First-principles data

| Crystal | Symmetry | Method | Result |
|---|---|---|---|
| cubic PdCuBe2 | Fm-3m | r²SCAN | volume per atom 10.4 A^3/atom |
| monoclinic Zr2Se3 | C2/c | r²SCAN, from the optical spectrum | Drude plasma frequency 3.98 eV |
| orthorhombic LaNiAl4 | Cmcm | r²SCAN | mass per unit volume 4.61 g/cm³; energy relative to competing phases 33 meV atom⁻¹; cohesive energy E_c 4.38 eV atom⁻¹; electronic density of states at the Fermi level N(E_F) 0.33 per eV per atom |
| monoclinic PdPtAs4 | P2_1/c | r²SCAN+rVV10 | magnetic moment 0.00 Bohr magnetons per atom |
| ZrNCl | R-3m | r²SCAN+D4 | calculated Kane energy E_P of the lowest direct interband transition 0.03 eV; calculated optical absorption edge minus bandgap 1.03 eV |
| tetragonal Ni4Be2H | P4/mmm | phonons alone in r²SCAN, at 300 K | electron MFP at 300 K from r²SCAN 17.0 nm |
| tetragonal K2NiH5 | P4/mmm | r²SCAN+rVV10 | magnetic moment 0.00 Bohr magnetons per atom |
| triclinic BaAs2Te2S2 | P-1 | r²SCANh | calculated bandgap 0.71 eV |
| hexagonal LiLa3Bi5 | P6_3/mcm | r²SCAN+rVV10 | mass per unit volume 9.07 g/cm³; cohesive energy E_c 3.90 eV atom⁻¹; electronic density of states at the Fermi level N(E_F) 0.59 per eV per atom |
| tetragonal magnesium carbodiimide | I-42d | r²SCAN+rVV10 | magnetic moment 0.00 Bohr magnetons per atom |
| rhombohedral LaYON | R3m | r²SCAN+rVV10 | magnetic moment 0.00 Bohr magnetons per atom |
| YSBr | Pmmn | optB86b-vdW | volume per atom 28.9 A^3/atom |
| monoclinic TaBr2F | C2/m | rev-vdW-DF2 | mass per unit volume 6.33 g/cm³; energy relative to competing phases 140 meV atom⁻¹; electronic density of states at the Fermi level N(E_F) 0.41 per eV per atom |
| cubic BaRhP | P2_13 | r²SCAN | mass per unit volume 6.56 g/cm³; energy relative to competing phases -122 meV atom⁻¹; cohesive energy E_c 4.75 eV atom⁻¹; electronic density of states at the Fermi level N(E_F) 0.27 per eV per atom |
| orthorhombic NaLiWO4 | Pnma | r²SCAN | volume per atom 11.3 A^3/atom |
| orthorhombic NaPb2SbTe4 | Cmmm | HSE | calculated bandgap 0.88 eV |